{"formula": "MgTi₄Ni₅", "sg": "P4/mmm", "xc": "r2SCAN meta-GGA", "Ti 3d contribution to N(EF) in states per eV per Ti atom": 1.38, "Ni 3d contribution to N(EF) in states per eV per Ni atom": 0.64}
{"formula": "Ba₆RhIn₂", "sg": "P2₁/c", "xc": "r2SCAN meta-GGA", "5p orbital population per Ba atom (occupied states)": 6.0, "band center ε_5p − EF of occupied Ba states [eV]": -14.22, "4d orbital population per Rh atom (occupied states)": 9.1, "band center ε_4d − EF of occupied Rh states [eV]": -1.97, "5s orbital population per In atom (occupied states)": 1.7, "band center ε_5s − EF of occupied In states [eV]": -4.86}
{"formula": "Ra₂CuHgO₄", "sg": "P4/mmm", "xc": "r2SCAN meta-GGA", "calculated VBM–CBM gap [eV]": 0.29}
{"formula": "ScHf₂Fe", "sg": "Cmcm", "xc": "r2SCAN meta-GGA", "nearest-neighbour Hf–Fe distance [Å]": 2.61, "nearest-neighbour Sc–Fe distance [Å]": 2.74}